With r2SCAN+U, we obtain for monoclinic MoFe2O4 (C2/m) (600 K) a median phonon mean free path for heat conduction of 39 nm, a v_median of heat-carrying phonons of 3.1 km s⁻¹ and a median relaxation time of heat-carrying phonons of 9.7 ps. Calculations on monoclinic Mg3CaSi4O12 (C2) (300 K) with r2SCAN yield a median phonon mean free path for heat conduction of 24 nm, a v_median of heat-carrying phonons of 4.2 km s⁻¹ and a median relaxation time of heat-carrying phonons of 4.9 ps. Calculations on monoclinic ZrMnSe3 (C2/m) (300 K) with r2SCAN yield a median phonon mean free path for heat conduction of 19 nm, a v_median of heat-carrying phonons of 2.0 km s⁻¹ and a median relaxation time of heat-carrying phonons of 9.4 ps. With r2SCAN, we obtain for AlB2-type YB2 (P6/mmm) (300 K) a median phonon mean free path for heat conduction of 150 nm, a v_median of heat-carrying phonons of 4.3 km s⁻¹ and a median relaxation time of heat-carrying phonons of 33 ps.